Simulation summary

compound  symmetry  system  method  result
CrPt₄Cu₃  C2/m, #12  Pd incorporated on the Cu sublattice (PdCu) (next to 4 Cr and 8 Pt), 1 in 12  HSE12s  D(E) averaged from about 0.4 eV below to about 0.4 eV above EF 0.347 states/eV per atom; total magnetization of the cell 14.13 Bohr magnetons; largest on-site spin moment 3.404 Bohr magnetons
Sc3GaCN  P-3m1  Hf substituting for Sc (next to 3 C), 1 in 18  r2SCAN  D(E) averaged from about 0.4 eV below to about 0.4 eV above EF 0.515 states/eV per atom
YCu₆Ga₆  C2/m, #12  neutral Ga monovacancy (VGa) (site 2 of 3), 26-atom cell  rev-vdW-DF2  D(E) averaged from about 0.4 eV below to about 0.4 eV above EF 0.332 states/eV per atom
SrAgO₂  P4/mmm, #123  neutral Sr monovacancy (VSr), 32-atom cell  HSE06  D(E) averaged from about 0.4 eV below to about 0.4 eV above EF 0.172 states/eV per atom
BaMg₆Ag₂  P4/mmm, #123  -  HSE06  D(E) averaged from about 0.4 eV below to about 0.4 eV above EF 0.432 states/eV per atom
Ta3WCo8  P3m1  Ti substituting for Ta (next to 12 Co, 1 Ta and 3 W), 1 in 9  SG4  D(E) averaged from about 0.4 eV below to about 0.4 eV above EF 1.473 states/eV per atom
SrMgLaIn  F-43m  neutral La-on-Mg antisite, 32-atom cell  HSE06  D(E) averaged from about 0.4 eV below to about 0.4 eV above EF 0.556 states/eV per atom
ordered In₀.₇₅Ga₀.₂₅P₀.₅Sb₀.₅  Pm, #6  -  r2SCAN+D3(BJ)+SOC  D(E) averaged from about 0.4 eV below to about 0.4 eV above EF 0.076 states/eV per atom
ZrCu₂Ga  Fm3̄m, #225  Al incorporated on the Ga sublattice (AlGa), 1 in 8  PBEsol  D(E) averaged from about 0.4 eV below to about 0.4 eV above EF 0.301 states/eV per atom
TaNbSi₃C₅  P3m1, #156  neutral Ta interstitial (Taᵢ), 40-atom cell  OFR2  D(E) averaged from about 0.4 eV below to about 0.4 eV above EF 0.317 states/eV per atom
ordered Ta₇W₀.₅Mo₀.₅  P4/mmm, #123  neutral interstitial H (Hᵢ), 32-atom cell  HSE06  D(E) averaged from about 0.4 eV below to about 0.4 eV above EF 0.930 states/eV per atom
In8P3Sb5  P4mm  S substituting for P (site 1 of 3), 1 in 6  HSE06  D(E) averaged from about 0.4 eV below to about 0.4 eV above EF 0.319 states/eV per atom
ordered Ge₃.₅Si₂.₅C  R3m, #160  P incorporated on the Ge sublattice (PGe) (site 7 of 7), 14.3% P  LDA  D(E) averaged from about 0.4 eV below to about 0.4 eV above EF 0.148 states/eV per atom
YSi3  I4/mmm  Mo substituting for Y (12-fold site), 1 in 8  r2SCAN  D(E) averaged from about 0.4 eV below to about 0.4 eV above EF 0.409 states/eV per atom
LaCoNi  P6̄m2, #187  Au incorporated on the Co sublattice (AuCo), 1 in 8  optB86b-vdW  D(E) averaged from about 0.4 eV below to about 0.4 eV above EF 1.061 states/eV per atom
SrRu₂GeP  I4mm, #107  -  optB88-vdW  D(E) averaged from about 0.4 eV below to about 0.4 eV above EF 0.456 states/eV per atom